[transition-state theory on optB88-vdW//r2SCAN+rVV10 (no better than guessing on published processes)] clean molybdenum (110) versus OH-terminated amorphous SiO2 (4.1 OH/nm²), initial uptake of MoCl5 after the inhibitor hexafluoroacetylacetone (enol) (100 Pa; a layer with a one-molecule gap in each cell wherever it stays), p_precursor = 10 Pa (remark: r2SCAN+rVV10 missed its lab check on sticking probabilities; first steps on ideal surfaces, not a film's selectivity; one patch of a glass that a learned potential made; the slab has a lower form; this approach missed its lab check on selectivity; uptake on Mo(110) may be too high; uptake on SiO2 may be too low): base-10 logarithm of the uptake rate on Mo(110) relative to SiO2 at 250 °C = 0.0, base-10 logarithm of the uptake rate on Mo(110) relative to SiO2 at 400 °C = 0.4, base-10 logarithm of the uptake rate on Mo(110) relative to SiO2 at 550 °C = 1.0